DFT (PBEsol) run on P at the Σ9 (221)[1-10] symmetric tilt grain boundary in fcc Ir, one solute atom per 0.89 nm² (remark: the same calculation in r2SCAN missed its lab check) finished: ΔE_seg for the most stable segregation site, bulk Ir substitutional reference (negative = attractive) = -2.01 eV